First-principles data

| formula | symmetry | functional | remark | result |
|---|---|---|---|---|
| InZrAg | P63/mmc, #194 | PET-MAD-S 1.6 (machine-learned potential) | - | elastic constant C44 41.25 GPa; Poisson's ratio (Hill average) 0.291; longitudinal speed of sound in a polycrystal 4.229 km/s; transverse speed of sound in a polycrystal 2.294 km/s; elastic Debye temperature 279.5 K |
| Rh7Co | Fm-3m | PBEsol | not the ground state | elastic constant C44 205.9 GPa; largest spin moment on one atom 1.915 μB; Poisson's ratio (Hill average) 0.255; longitudinal speed of sound in a polycrystal 6.376 km/s; transverse speed of sound in a polycrystal 3.659 km/s; elastic Debye temperature 511.6 K |
| HfRuCoSi | F-43m, #216 | HSE06 | - | elastic constant C44 94.40 GPa; largest spin moment on one atom 1.475 μB; Poisson's ratio (Hill average) 0.322; longitudinal speed of sound in a polycrystal 5.391 km/s; transverse speed of sound in a polycrystal 2.765 km/s; elastic Debye temperature 382.1 K |
| V3Re5 | P4/mmm, #123 | PET-OMat-S (machine-learned potential) | - | elastic constant C44 136.8 GPa; Poisson's ratio (Hill average) 0.294; longitudinal speed of sound in a polycrystal 5.445 km/s; transverse speed of sound in a polycrystal 2.941 km/s; elastic Debye temperature 402.5 K |
| Mg4Ta2O9 | P63/m, #176 | SevenNet-l3i5 (machine-learned potential) | - | elastic constant C44 43.93 GPa; Poisson's ratio (Hill average) 0.287; longitudinal speed of sound in a polycrystal 5.837 km/s; transverse speed of sound in a polycrystal 3.189 km/s; elastic Debye temperature 469.7 K |
| Li4AuCl3 | Pm-3m, #221 | PBEsol | - | elastic constant C44 18.80 GPa; Poisson's ratio (Hill average) 0.242; longitudinal speed of sound in a polycrystal 3.890 km/s; transverse speed of sound in a polycrystal 2.269 km/s; elastic Debye temperature 290.7 K |
| KMg2Cd2P3 | R-3m, #166 | PET-OMat-S (machine-learned potential) | - | elastic constant C44 19.86 GPa; Poisson's ratio (Hill average) 0.239; longitudinal speed of sound in a polycrystal 4.619 km/s; transverse speed of sound in a polycrystal 2.705 km/s; elastic Debye temperature 308.4 K |
| RbNaCdF6 | P312, #149 | PBEsol | - | elastic constant C44 10.33 GPa; Poisson's ratio (Hill average) 0.336; longitudinal speed of sound in a polycrystal 3.006 km/s; transverse speed of sound in a polycrystal 1.494 km/s; elastic Debye temperature 187.0 K |
| MgSnF6 | P312, #149 | PET-MAD-S 1.6 (machine-learned potential) | - | elastic constant C44 54.40 GPa; Poisson's ratio (Hill average) 0.209; longitudinal speed of sound in a polycrystal 4.988 km/s; transverse speed of sound in a polycrystal 3.026 km/s; elastic Debye temperature 429.6 K |
| MgYAgCu | F-43m, #216 | PBEsol | - | elastic constant C44 21.68 GPa; Drude plasma energy (mean over directions) 5.466 eV; resistivity times mean free path, ρλ (mean over directions) 9.697 10⁻¹⁶ Ω m²; Poisson's ratio (Hill average) 0.376; longitudinal speed of sound in a polycrystal 4.091 km/s; transverse speed of sound in a polycrystal 1.824 km/s |
| ordered Cd0.25Hg0.25Zn0.5S | P3m1, #156 | Stillinger-Weber (force field) | - | elastic constant C44 27.42 GPa; Poisson's ratio (Hill average) 0.323; longitudinal speed of sound in a polycrystal 4.879 km/s; transverse speed of sound in a polycrystal 2.492 km/s; elastic Debye temperature 295.6 K |
| SrZn2P2 | P-3m1 | PET-OMAD-S (machine-learned potential) | - | elastic constant C44 39.34 GPa; Poisson's ratio (Hill average) 0.230; longitudinal speed of sound in a polycrystal 5.225 km/s; transverse speed of sound in a polycrystal 3.095 km/s; elastic Debye temperature 376.8 K |
| SrPdAl3 | I4mm | PET-OMat-S (machine-learned potential) | - | elastic constant C44 36.91 GPa; Poisson's ratio (Hill average) 0.301; longitudinal speed of sound in a polycrystal 5.008 km/s; transverse speed of sound in a polycrystal 2.670 km/s; elastic Debye temperature 320.9 K |
| HfNbAsP | P63mc, #186 | PET-OMat-S (machine-learned potential) | - | elastic constant C44 123.8 GPa; Poisson's ratio (Hill average) 0.277; longitudinal speed of sound in a polycrystal 5.375 km/s; transverse speed of sound in a polycrystal 2.986 km/s; elastic Debye temperature 376.9 K |
| BaMgAg2In | I-4m2 | PET-MAD-S 1.6 (machine-learned potential) | - | elastic constant C44 20.17 GPa; Poisson's ratio (Hill average) 0.369; longitudinal speed of sound in a polycrystal 3.233 km/s; transverse speed of sound in a polycrystal 1.474 km/s; elastic Debye temperature 166.2 K |
| Ti4RhPd | P4/mmm, #123 | PET-OMat-S (machine-learned potential) | - | elastic constant C44 80.09 GPa; Poisson's ratio (Hill average) 0.317; longitudinal speed of sound in a polycrystal 5.635 km/s; transverse speed of sound in a polycrystal 2.914 km/s; elastic Debye temperature 387.1 K |